Calculated properties

Formula & Space group & Method & Result \\
\hline
3R-NbS₂ & - & LDA & density of states within about 0.2 eV of the Fermi level 0.839 states/eV per atom; mean Fermi velocity 2.635 10⁵ m/s \\
Ni₅Si₃ & Cmmm, no. 65 & PBEsol & volume 10.7 Å³/atom \\